{"formula": "tetragonal Pt6PdSn", "sg": "P4/mmm, no. 123", "case": "neutral Sn vacancy, supercell of 32 atoms", "xc": "HSE", "density of states within about 0.4 eV of the Fermi level [states/eV per atom]": 0.787}
{"formula": "SrLa2P", "sg": "R3m", "case": "(11-20) surface, 6.1 Å film", "xc": "r²SCAN", "density of states within about 0.2 eV of the Fermi level [states/eV per atom]": 1.332}